Computed values

Formula	Space group	Case	Theory	Remark	Result
wurtzite GaN	P63mc	Ga on N's site, charge 0, spin 1, about C3v symmetry, nucleus: N with 4 Ga at 1.92 to 1.97 Å, 3.39 Å from the atom with the most spin, mean of 3 alike	PBEsol on HSE06 geometries	the sign means little, as η is near 1	quadrupole coupling eQVzz/h of ¹⁴N 0.50 MHz
beta-Si3N4	P63/m	Si on N's site, charge +2, spin 1/2, on the N site with 3 Si at a mean 1.73 Å, about C1 symmetry, nucleus: N with 3 Si at 1.70 to 1.76 Å, 2.76 Å from the atom with the most spin	r²SCAN on HSE06 geometries	-	quadrupole coupling eQVzz/h of ¹⁴N -1.66 MHz; net spin on the atom (in its Voronoi cell) 0.111 electrons